r²SCAN predicts that glassy Zr–La–O (19.2 at.% Zr, 17 at.% La and 63.8 at.% O) (remark: a learned potential made the glass) has an ε(0) of 24.7.
r2SCAN+rVV10 gives glassy Zr–Si–Hf–O (17 at.% Zr, 11.7 at.% Si, 4.7 at.% Hf and 66.7 at.% O) (remark: a learned potential made the glass) a ρ of 4.890 g/cc, a tensile modulus of 106 GPa, a ⟨CN_cation⟩ of 5.51, an average nearest-neighbor bond length of 1.999 angstrom and a formation energy of -3.39 eV/atom.
r2SCAN+rVV10 predicts that amorphous Si oxynitride with 55% N (remark: a learned potential made the glass) has a ρ of 2.822 g/cc, a tensile modulus of 177 GPa, a ⟨CN_cation⟩ of 3.99, an average nearest-neighbor bond length of 1.699 angstrom and a formation energy of -1.79 eV/atom.
r2SCAN with HSE06's shift predicts that glassy GeAsTeSe (atomic ratio Ge:As:Te:Se = 28:23:14:35) (remark: a learned potential made the glass) has a refractive index n at λ = 1550 nm of 3.413.
r2SCAN+rVV10 gives glassy Al–Si–O–N (31.6 at.% Al, 11.1 at.% Si, 32.7 at.% O and 24.6 at.% N) (remark: a learned potential made the glass) a ρ of 3.030 g/cc, a tensile modulus of 180 GPa, a ⟨CN_cation⟩ of 4.19, an average nearest-neighbor bond length of 1.807 angstrom and a formation energy of -2.28 eV/atom.
r2SCAN+rVV10 predicts that amorphous Ge30Sb28Te29S13 (remark: a learned potential made the glass) has a ρ of 5.366 g/cc, a tensile modulus of 30.2 GPa, a mean coordination number of 2.95, an average nearest-neighbor bond length of 2.681 angstrom and a formation energy of 0.0167 eV/atom.
r²SCAN predicts that glassy Al–B–Si–O (19.9 at.% Al, 9.6 at.% B, 8.8 at.% Si and 61.8 at.% O) (remark: a learned potential made the glass) has an ε(0) of 5.63.
r2SCAN with HSE06's shift gives glassy Hf–Ba–La–O (15.8 at.% Hf, 13.4 at.% Ba, 10.3 at.% La and 60.5 at.% O) (remark: a learned potential made the glass) a calculated Tauc optical gap of 5.12 eV and a refractive index n at λ = 633 nm of 1.971.
r2SCAN with HSE06's shift predicts that glassy Hf–La–Ta–O (12.2 at.% Hf, 12.2 at.% La, 9.5 at.% Ta and 66.2 at.% O) (remark: a learned potential made the glass) has a calculated Tauc optical gap of 5.05 eV and a refractive index n at λ = 633 nm of 2.071.
r2SCAN with HSE06's shift gives glassy Y–Lu–Hf–O (20.4 at.% Y, 10.4 at.% Lu, 7.7 at.% Hf and 61.5 at.% O) (remark: a learned potential made the glass) a calculated Tauc optical gap of 5.31 eV and a refractive index n at λ = 633 nm of 2.008.
r²SCAN predicts that melt-quenched amorphous FeSiB (atomic ratio Fe:Si:B = 61:15:24) (remark: a learned potential made the glass) has a ρ of 6.658 g/cc, a mean coordination number of 11.7, an average nearest-neighbor bond length of 2.428 angstrom and a formation energy of -0.0490 eV/atom.
r2SCAN+rVV10 gives glassy Sn–Zn–In–O (19.4 at.% Sn, 9.5 at.% Zn, 9.1 at.% In and 62 at.% O) (remark: a learned potential made the glass) a ρ of 6.535 g/cc, a tensile modulus of 120 GPa, a ⟨CN_cation⟩ of 5.49, an average nearest-neighbor bond length of 2.078 angstrom and a formation energy of -1.73 eV/atom.
r²SCAN predicts that glassy Sn–Zn–In–Ga–O (20 at.% Sn, 8.7 at.% Zn, 6.8 at.% In, 2.3 at.% Ga and 62.3 at.% O) (remark: a learned potential made the glass) has an ε(0) of 15.0.
r²SCAN predicts that amorphous Al63Zr25Si12 oxide (remark: a learned potential made the glass) has an ε(0) of 11.0.
r2SCAN+rVV10 predicts that glassy Sn–Al–Zn–O (27.5 at.% Sn, 3.9 at.% Al, 3.9 at.% Zn and 64.7 at.% O) (remark: a learned potential made the glass) has a ρ of 6.249 g/cc, a tensile modulus of 130 GPa, a ⟨CN_cation⟩ of 5.60, an average nearest-neighbor bond length of 2.043 angstrom and a formation energy of -1.86 eV/atom.
r2SCAN+rVV10 gives glassy Al–Zr–Ta–Nb–O (12.7 at.% Al, 8 at.% Zr, 7 at.% Ta, 5.7 at.% Nb and 66.7 at.% O) (remark: a learned potential made the glass) a ρ of 5.379 g/cc, a tensile modulus of 132 GPa, a ⟨CN_cation⟩ of 5.65, an average nearest-neighbor bond length of 1.976 angstrom and a formation energy of -3.21 eV/atom.
r²SCAN gives glassy GeAsTe (atomic ratio Ge:As:Te = 29:40:31) (remark: a learned potential made the glass) an ε(0) of 20.6.
HSE06 predicts that glassy GeAsSbS (atomic ratio Ge:As:Sb:S = 11.5:24:23:41.5) (remark: a learned potential made the glass) has a calculated band gap excluding tail states of 1.91 eV.
r²SCAN predicts that glassy Si–Al–Y–O–N (20.8 at.% Si, 15.5 at.% Al, 4.5 at.% Y, 35 at.% O and 24.3 at.% N) (remark: a learned potential made the glass) has an ε(0) of 9.15.
r2SCAN+rVV10 gives glassy GeSiTeSe (atomic ratio Ge:Si:Te:Se = 21:21:27:31) (remark: a learned potential made the glass) a ρ of 4.315 g/cc, a tensile modulus of 20.2 GPa, a mean coordination number of 2.82, an average nearest-neighbor bond length of 2.490 angstrom and a formation energy of -0.126 eV/atom.
r2SCAN+rVV10 predicts that glassy Al–B–O (32 at.% Al, 8 at.% B and 60 at.% O) (remark: a learned potential made the glass) has a ρ of 3.036 g/cc, a tensile modulus of 152 GPa, a ⟨CN_cation⟩ of 4.36, an average nearest-neighbor bond length of 1.754 angstrom and a formation energy of -3.07 eV/atom.
r2SCAN+rVV10 predicts that amorphous Si59Ca41 oxynitride with 17% N (remark: a learned potential made the glass) has a ρ of 2.823 g/cc, a tensile modulus of 83.2 GPa, a ⟨CN_cation⟩ of 4.88, an average nearest-neighbor bond length of 2.043 angstrom and a formation energy of -2.83 eV/atom.
r2SCAN+rVV10 predicts that glassy Zn–B–Si–O (16.6 at.% Zn, 16.2 at.% B, 8.7 at.% Si and 58.4 at.% O) (remark: a learned potential made the glass) has a ρ of 3.308 g/cc, a tensile modulus of 58.3 GPa, a ⟨CN_cation⟩ of 3.74, an average nearest-neighbor bond length of 1.705 angstrom and a formation energy of -2.31 eV/atom.
r²SCAN predicts that glassy Hf–Zr–Sc–Y–O (21.8 at.% Hf, 5.5 at.% Zr, 4.8 at.% Sc, 2.4 at.% Y and 65.5 at.% O) (remark: a learned potential made the glass) has an ε(0) of 21.2.